Task: estimate the PET-OMAD-S (machine-learned potential) result for monoclinic Sn5Si7 [Cm, #8] (remark: without LO-TO splitting).
Answer: highest-frequency Γ mode without LO–TO splitting 460 1/cm

Task: estimate the MS-PBEl result for Cs3RbAu2P2 [Pm].
Answer: calculated energy band gap 1.07 eV